Computed values

[DFT (PBEsol)] layered hexagonal MgMoN2, [0001], [11-20] shear strain component = +4.5%: εs = 15.8
[DFT (PBEsol)] K2LiScI2Br4 (space group I4/m), +1.5% biaxial strain in the (110) plane: εs = 14.0
[DFT (PBEsol)] rhombohedral NaLaIn2Br6 (space group R3): εs = 12.0
[DFT (r2SCAN)] rhombohedral Na2SnGeCl6 (space group R3): εs = 5.3